Simulation summary

MgMnRh₄O₈ (space group F4̄3m) by HSEsol (remark: doubtful: it includes the strain energy of another functional's geometry) -> E_mix (ref. MgRh₂O₄ and MnRh₂O₄, both Fd3̄m) 0.783 meV atom⁻¹